DFT results

When gaseous MoCl2(CO) (name: carbonyldichloromolybdenum) is calculated with ωB97M-V//ωB97X-D3(BJ) (remark: a ground state's spin is unsure), the ground-state spin multiplicity (2S + 1) is 5.
We ran PBEsol ΔSCF on r²SCAN+rVV10 geometries on a surface Al atom (bonded to 3 O, and to N of the adsorbate; 0.5 Å above the adsorbate-free surface's top heavy atom) beside intact adsorbed SiH2(NHtBu)2 on bare α-Al2O3(0001) (coverage 0.73 per nm²) (remark: its lab check passed, but had no case like this; partly dissociated, with a bond stretched by over 18%; a bond of the surface opens) and found that its Al 2p3/2 BE shift from the substrate signal is -0.18 eV.
We ran r2SCAN meta-GGA on an extra Zn atom in OSG (SiCOH) in which one quarter of the bridges are CH2 (charge +1, mean over cells' lowest sites) (remark: this method missed its lab check; the glass is a bond-switching model) and found that its nearest-neighbor distance of Zn is 2.11 Å.
We ran RPBE ΔSCF on r²SCAN+rVV10 geometries on a Sn atom (bonded to 4 C) of gaseous tetraethyltin (SnEt4) (isolated molecule) (remark: its calibration, in a metal, may not carry over) and found that its Sn 3d5/2 ionization potential (IP, relative to vacuum, aligned to one experimental line) is 490.67 eV.
We ran r²SCAN+rVV10 on the Ta_Ge defect in orthorhombic GeSe and found that its nearest-neighbour distance dNN of Ta (neighbour: Se), charge +3 is 2.38 Å, its Δr(Ta) from the lattice site, q = +3 is 2.18 Å, its nearest-neighbour distance dNN of Ta (neighbour: Se), charge +1 is 2.58 Å, its Δr(Ta) from the lattice site, q = +1 is 0.60 Å, its nearest-neighbour distance dNN of Ta (neighbour: Se), charge 0 is 2.60 Å and its Δr(Ta) from the lattice site, q = 0 is 0.86 Å.
When an interstitial C impurity at the (1 -4 0)/(-10 -2 7) asymmetric Σ51 boundary, 48.9°, in bcc Mo (site ranked 77 of 123 from the most stable by a learned potential, 0.81 solute atoms per nm²) is calculated with RPBE (remark: not checked against measurements), the solute segregation energy with respect to the most stable solute site in bulk Mo (negative for attraction) is -0.70 eV.
When gaseous FeH (name: iron monohydride) is calculated with binary-encounter-Bethe (BEB) theory on Hartree-Fock orbitals with an ωB97M-V threshold (remark: not checked against measurements; Hartree-Fock's electronic state may differ from DFT's), the total electron impact ionisation cross-section at 50 eV is 4.31 Å², the total electron impact ionisation cross-section at 70 eV is 4.28 Å², the total electron impact ionisation cross-section at 100 eV is 4.04 Å², the total electron impact ionisation cross-section at 200 eV is 3.26 Å², the total electron impact ionisation cross-section at 500 eV is 2.05 Å² and the total electron impact ionisation cross-section at 1000 eV is 1.30 Å².
When a pair of neutral O and Rh atoms in vacuum (lowest electronic state found, head-on collision, by centre-of-mass energy) is calculated with scalar-relativistic MP2 (remark: not checked against measurements), the minimum approach distance at an energy of 1 eV is 1.314 Å, the minimum approach distance at an energy of 3 eV is 1.275 Å, the minimum approach distance at an energy of 10 eV is 1.179 Å, the minimum approach distance at an energy of 30 eV is 1.030 Å, the minimum approach distance at an energy of 100 eV is 0.826 Å and the minimum approach distance at an energy of 300 eV is 0.642 Å.
When wurtzite-structure Al0.67Sc0.33N with 16.7% of its cation sites occupied by La ((0001) film at -2% biaxial strain, one quasi-random Al24Sc16La8N48 cell) is calculated with r2SCAN meta-GGA (remark: the same calculation in r2SCAN+rVV10 missed its lab check), the basal-plane high-frequency permittivity ε∞,11, 3 ∥ c is 5.82 and the electronic contribution-only relative permittivity ε∞,33, 3 ∥ c is 5.92.
When a substrate-free HfO2 film with a thickness of 8 cation layers, cut parallel to the (011) plane of the polar Pca21 crystal (polar axis c, with 4 H2O taken up on each face per 37 Å² cell) is calculated with r²SCAN+rVV10 (remark: not checked against measurements), the (d_1,2 − d_bulk)/d_bulk for cation planes numbered from the +P face is -9.0 %, the (d_2,3 − d_bulk)/d_bulk for cation planes numbered from the +P face is 4.0 %, the (d_3,4 − d_bulk)/d_bulk for cation planes numbered from the +P face is 0.3 %, the (d_4,5 − d_bulk)/d_bulk for cation planes numbered from the +P face is 1.4 %, the (d_5,6 − d_bulk)/d_bulk for cation planes numbered from the +P face is 0.6 % and the (d_6,7 − d_bulk)/d_bulk for cation planes numbered from the +P face is -0.6 %.
When an O atom (bonded to 4 Hf at 2.09 to 2.44 Å; 2.7 Å from the defect's centre; 2.5 Å into the monoclinic HfO2 from the interface) at an O vacancy (charge -2; 1.8 Å into the monoclinic HfO2 from the interface) in a stack of (001)-oriented monoclinic HfO2 on amorphous SiO2 is calculated with PBEsol ΔSCF on HSE06 geometries (remark: atoms' shifts narrowly missed their lab check; one small model of the interface), the ΔBE of O 1s (reference: mean line inside monoclinic HfO2, defect absent) is -0.45 eV, the initial-state contribution to the O 1s core-level shift relative to the average line inside defect-free monoclinic HfO2 is -0.18 eV and the O 1s core-level shift due to final-state effects, taking as reference the mean line inside the defect-free monoclinic HfO2 layer is -0.27 eV.
When one excess Ga atom in hydrogenated a-SiCN at 39 at.% H (charge 0, mean over cells' lowest sites) is calculated with r2SCAN meta-GGA (remark: the glass is a bond-switching model), the net Bader charge of Ga is 0.84 e and the total magnetic moment is 1 Bohr magnetons.
When the gas-phase reaction [LuEt3]2 → 2 LuEt3 is calculated with PBE0-D3(BJ) (remark: not checked against measurements), the dissociation enthalpy at 298 K is 220.1 kJ mol⁻¹ and the entropy change of the reaction at 298 K and 1 bar is 186 J/(mol K).
We ran r2SCAN meta-GGA on the silicon vacancy on the (001)-oriented surface of C49-structured HfSi2 terminated by both Hf and Si atoms (ideal cut) (remark: not checked against measurements; this ideal face wouldn't be stable in equilibrium) and found that its effective formation energy at 300 °C relative to the stoichiometric bulk crystal is 0.98 eV.
When an O atom (of a hydroxyl; neighbours Zn at 2.11 Å (which has 5 O), In at 2.24 Å (6 O), Zn at 2.48 Å (5 O); H at 0.988 Å; 0.99 Å from the defect) at interstitial H (charge -1; as a hydroxyl; nearest metals In at 2.5 Å, In at 2.5 Å, In at 2.7 Å, Zn at 2.8 Å and Zn at 2.8 Å) in amorphous InGaZnO4 (cooled at 3 K/ps) is calculated with r²SCAN ΔSCF (remark: a learned potential made the glass; it may ionize in a larger cell; metals trap two of the electrons, and in HSE06 such forms are almost never as stable as charge +1; includes a lasting rearrangement of the glass; without the cell's charged background, about 0.2 eV higher per unit of positive charge), the O 1s BE shift vs. mean O BE of the defect-free film is 0.46 eV.
We ran r²SCAN+rVV10 on HCOOH on AlN(0001) where each top Al atom carries either NH2 (three in four) or NH3 (one in four) (coverage 1.00 per nm², reacted: split into CHO2 (unbound) and H (on N), 1 O-H bond opened) (remark: not checked against measurements; the slab has an unscreened polarization field; other products may be lower) and found that its adsorption energy of the reacted state relative to the gas-phase molecule (negative if exothermic) is -0.97 eV.
We ran r²SCAN+rVV10 on tetragonal (P42/nmc) HfO2 co-doped with 6.25 at.% Mg and 12.5 at.% Ta (cation basis) (stress-free, one quasi-random Hf26Ta4Mg2O64 cell) (remark: not checked against measurements; the tetragonal cell is distorted, and is tetragonal only on average) and found that its Hill bulk modulus, BH is 208 GPa and its shear modulus (Voigt–Reuss–Hill average) is 63 GPa.
When gaseous SiMe2(OSiH3) (name: dimethyl(siloxo)silicon) is calculated with ωB97M-V//ωB97X-D3(BJ), the Si 3p component of the MO hosting the attached electron after geometry relaxation of the anion is 54 %, the Si 3s component of the MO hosting the attached electron after geometry relaxation of the anion is 20 %, the O 2p component of the MO hosting the attached electron after geometry relaxation of the anion is 6 %, the H 1s component of the MO hosting the attached electron after geometry relaxation of the anion is 6 %, the C 2p component of the MO hosting the attached electron after geometry relaxation of the anion is 6 % and the weight of the relaxed anion's excess-electron orbital outside the span of the occupied free-atom shells is 4 %.
We ran HSE06 + Boltzmann transport with a constant mean free path on ZrSiTe in #129 (r2SCAN structure) (remark: the same calculation in r2SCAN missed its lab check; without dispersion, so weakly bound layers or chains may lie too far apart; so anisotropic that a polycrystal's value can lie far from the mean) and found that its weak-field ordinary Hall coefficient at 295 K with the magnetic field along the a axis is -14.4 ×10⁻¹⁰ m³/C, its weak-field ordinary Hall constant at 295 K for a c-axis field (positive if hole-like) is 1.12 ×10⁻¹⁰ m³/C and its direction-averaged ordinary low-field Hall coefficient RH at 295 K (negative for electrons) is -9.23 ×10⁻¹⁰ m³/C.
When atomic I adsorbate on the RuAl(100) surface with Al termination is calculated with rev-vdW-DF2 (remark: this method missed its lab check on binding energies), the harmonic-oscillator adsorption free energy at 10 Pa, 200 °C is -2.13 eV, the harmonic-oscillator adsorption free energy at 10 Pa, 300 °C is -1.93 eV and the harmonic-oscillator adsorption free energy at 10 Pa, 400 °C is -1.73 eV.
When the gas-phase ligand exchange Al(N(CH3)2)3 + BH3 → AlH(N(CH3)2)2 + BH2N(CH3)2 is calculated with PW6B95-D3(BJ)//ωB97X-D3(BJ) (remark: not checked against measurements), the ΔH_rxn at 298 K is -95.5 kJ mol⁻¹.
When H transfer from adsorbed CH2CH to the Mo/Si-terminated tetragonal MoSi2(110) surface to give CH2C* and H* is calculated with harmonic transition-state theory on rev-vdW-DF2 (remark: this method missed its lab check on barriers), the log10 k_fwd (s⁻¹) at 200 °C is 8.8, the log10 k_fwd (s⁻¹) at 300 °C is 9.6, the log10 k_fwd (s⁻¹) at 400 °C is 10.1 and the log₁₀(k_−1/s⁻¹), reverse step, per site with θ = 1 for each reacting adsorbate, T = 300 °C is 5.5.
When gas-phase dissociative attachment (e + Ir(NH3) → NH3 + Ir⁻) is calculated with ωB97M-V//ωB97X-D3(BJ) (remark: not checked against measurements), the 0 K thermochemical limit for the reaction is -0.40 eV.
We ran r²SCAN on HSE06 geometries on N_Si-O_i in diamond cubic Si in #227 (charge 0, spin 1/2, about C1 symmetry, nucleus: Si with 4 Si at 2.35 to 2.36 Å, 3.72 Å from the atom with the most spin) and found that its site spin magnetisation (Voronoi-cell integration) is 0.035 electrons.